formula & symmetry & system & theory & remark & ionization potential [eV] \\
\hline
hexagonal BiSeBr & P6$_3$mc, #186 & two-dimensional crystal, layer count 2 & r2SCAN+D3(BJ) & doubtful & 6.76 \\
monoclinic Hf$_2$ZrTiS$_8$ & Pm, #6 & two-dimensional crystal, layer count 2 & vdW-DF2 & - & 6.33 \\
monoclinic SiSSe & P2$_1$/c, #14 & two-dimensional crystal, 1-layer & LAK & - & 6.56 \\
rhombohedral CaLaPTe(11$\bar{2}$0) & R3m, #160 & t$_{film}$ = 6.5 Å & r2SCAN & - & 3.79 \\
Ba2AgAuAs2 & P-6m2 & (11-20) surface, 9.1 Å film & r2SCAN & - & 3.44 \\
In5P2As2Sb & Cm & (010) surface, 4.3 Å film & PBEsol & - & 5.15 \\
BaCuBi & I41md & (110) surface, 10.0 Å film & HSE06 & - & 3.71 \\
ZnGeO3 & Pnma & (100) surface, 7.6 Å film & vdW-DF-C09 & - & 6.50 \\
Cd5S3SeTe & Imm2 & (010) surface, 4.3 Å film & r2SCAN & - & 5.49 \\
zircon-type YbVO$_4$(110) & - & t$_{film}$ = 4.9 Å & r2SCAN & doubtful; 4f levels left out & 8.01 \\
VSn3S3Se5 & Pm & sheet, 1 layer & HSE06+D3(BJ) & doubtful & 6.18 \\
monoclinic Sn$_5$S$_6$Se$_4$ & C2/m, #12 & two-dimensional crystal, layer count 2 & r2SCAN+D3(BJ)-ATM & - & 6.49 \\